Computed values

Calculations on the point defect N$_{\mathrm{O}}$ in hafnium zirconate (No. 7) (at an O site coordinated by 2 Hf and 1 Zr (mean distance 2.11 Å), magnetic moment 1 μB in charge state +2 and 0 μB in charge state +1, metastable configuration in charge state +2) with DFT (r2SCAN) (remark: such energies were too low in their lab check) yield a vertical transition energy for radiative electron capture, initial charge state +2 of 2.30 eV.

Calculations on the point defect Sc$_{\mathrm{Ti}}$ in anatase titanium(IV) oxide (total magnetic moment 0 μB for q = +1 and 1 μB for q = 0) with DFT (r2SCAN) (remark: the same atoms are lower as another defect; the spin is unsure; may be a broken-symmetry spin state; such energies were too low in their lab check) yield a vertical transition energy for radiative electron capture, initial charge state +1 of 1.51 eV.

With DD-r2SCAN, we obtain for the point defect V$_{\mathrm{Y}}$ in cubic yttrium sesquioxide (Y site in a shell of 6 O, mean radius 2.28 Å, charge states +2 and +1 with net moments of 3 μB and 2 μB respectively) (remark: the spin is unsure; such values missed their lab check) a vertical transition energy for radiative electron capture, initial charge state +2 of 3.93 eV and a vertical absorption energy for exciting an electron from the defect at charge +1 to the conduction band of 6.66 eV.

With DD-r2SCAN, we obtain for the point defect C$_{\mathrm{O}}$ in alpha-aluminum(III) oxide (total magnetic moment 2 μB for q = 0 and 1 μB for q = -1) (remark: such values missed their lab check) a vertical transition energy for radiative electron capture, initial charge state 0 of 3.73 eV, a vertical absorption energy for exciting an electron from the defect at charge -1 to the conduction band of 6.78 eV, a photon energy of vertical emission on hole capture at charge -1, if radiative of 3.37 eV and an optical ionization energy (vertical) for hole detrapping from charge 0 of 6.42 eV.

Calculations on the In$_{\mathrm{Hf}}$-F$_{\mathrm{O}}$ associate in monoclinic hafnium(IV) oxide (No. 14) (O site in a shell of 3 Hf, mean radius 2.08 Å, charge states -1 and -2 with net moments of 1 μB and 0 μB respectively) with HISS (remark: one charge is never the lowest (negative U); it has rearranged away from the named sites; the host also self-traps holes; such values missed their lab check) yield a photon energy of vertical emission on hole capture at charge -2, if radiative of 2.93 eV.

With DFT (r2SCAN), we obtain for the point defect Pd$_{\mathrm{Ga}}$ in CuAu-I ordered InGaAs$_{2}$ (total magnetic moment 0 μB for q = +1 and 1 μB for q = 0) (remark: such energies were too low in their lab check) a vertical transition energy for radiative electron capture, initial charge state +1 of 0.22 eV and an optical ionization energy (vertical) for hole detrapping from charge +1 of 0.08 eV.

Calculations on the point defect Ca$_{\mathrm{In}}$ in cubic diindium trioxide (In site in a shell of 6 O, mean radius 2.18 Å, charge states 0 and -1 with net moments of 1 μB and 0 μB respectively) with DD-r2SCAN (remark: the same atoms are lower as another defect; such values missed their lab check) yield a vertical transition energy for radiative electron capture, initial charge state 0 of 1.00 eV.

Calculations on the V$_{\mathrm{Si}}$-P$_{\mathrm{Ge}}$ associate in zincblende SiGe (ordered alloy, total magnetic moment 0 μB for q = +1 and 1 μB for q = 0) with DFT (r2SCAN) (remark: one charge would lose its carrier to a band; such energies were too low in their lab check) yield a vertical transition energy for radiative electron capture, initial charge state +1 of 0.72 eV and an optical ionization energy (vertical) for hole detrapping from charge +1 of 0.05 eV.

With HISS, we obtain for the H$_{\mathrm{i}}$-Ge$_{\mathrm{Si}}$ associate in α-quartz silicon(IV) oxide (total magnetic moment 1 μB for q = 0 and 0 μB for q = -1) (remark: it has rearranged away from the named sites; one charge is never the lowest (negative U); such values missed their lab check) a vertical transition energy for radiative electron capture, initial charge state 0 of 1.70 eV, a vertical absorption energy for exciting an electron from the defect at charge -1 to the conduction band of 5.39 eV, a photon energy of vertical emission on hole capture at charge -1, if radiative of 3.58 eV and an optical ionization energy (vertical) for hole detrapping from charge 0 of 7.28 eV.

Calculations on Pd on Mg's site in MgO (Fm-3m) (net spin 0 μB at charge +2 and 1 μB at charge +1) with HISS (remark: such values missed their lab check) yield a vertical transition energy for radiative electron capture, initial charge state +2 of 4.02 eV, a vertical absorption energy for exciting an electron from the defect at charge +1 to the conduction band of 7.25 eV, a photon energy of vertical emission on hole capture at charge +1, if radiative of 0.56 eV and an optical ionization energy (vertical) for hole detrapping from charge +2 of 3.79 eV.

With DFT (r2SCAN), we obtain for Ni on In's site in zinc-blende InP (F-43m) (net spin 3 μB at charge 0 and 2 μB at charge -1) (remark: such energies were too low in their lab check) a vertical transition energy for radiative electron capture, initial charge state 0 of 0.51 eV, a vertical absorption energy for exciting an electron from the defect at charge -1 to the conduction band of 0.78 eV, a photon energy of vertical emission on hole capture at charge -1, if radiative of 0.25 eV and an optical ionization energy (vertical) for hole detrapping from charge 0 of 0.52 eV.

With HISS, we obtain for the point defect Co$_{\mathrm{Ga}}$ in β-gallium sesquioxide (Ga site in a shell of 6 O, mean radius 2.00 Å, charge states +1 and 0 with net moments of 1 μB and 0 μB respectively) (remark: the spin is unsure; such values missed their lab check) a vertical transition energy for radiative electron capture, initial charge state +1 of 3.48 eV and a vertical absorption energy for exciting an electron from the defect at charge 0 to the conduction band of 4.99 eV.